* baddeleyite-type hafnium dioxide, Lu_Hf–W_Hf complex, charge -1, spin 1, about C1 symmetry, nucleus: Hf with 7 O at 2.04 to 2.24 Å, 3.4 Å from the atom with the most spin: HSE06 (remark: hardly checked against measurements for such a metal; the isotropic part lacks core polarization) ¹⁷⁷Hf isotropic hyperfine parameter a_iso 5.26 MHz, dipolar ¹⁷⁷Hf hyperfine coupling constant T (A∥ = a_iso + 2T) 0.19 MHz
* ordered Hf₀.₅Zr₀.₅O₂ (space group Pc), Au_Hf, polar orthorhombic phase, Hf and Zr in alternate (001) planes, charge -2, spin 1/2, about C1 symmetry, nucleus: Hf with 7 O at 2.05 to 2.26 Å, 3.68 Å from the atom with the most spin: DD-PBE0 on HSE06 geometries (remark: hardly checked against measurements for such a metal; the isotropic part lacks core polarization) ¹⁷⁷Hf isotropic hyperfine parameter a_iso 1.88 MHz, dipolar ¹⁷⁷Hf hyperfine coupling constant T (A∥ = a_iso + 2T) 0.55 MHz
* HfSiO4 (space group I41/amd), B on Si's site next to F on O's site, charge +1, spin 1/2, about Cs symmetry, nucleus: Hf with 8 O at 2.10 to 2.31 Å, 4.01 Å from the atom with the most spin: PBEsol on HSE06 geometries (remark: the isotropic part lacks core polarization) ¹⁷⁷Hf isotropic hyperfine parameter a_iso -6.29 MHz, dipolar ¹⁷⁷Hf hyperfine coupling constant T (A∥ = a_iso + 2T) 1.06 MHz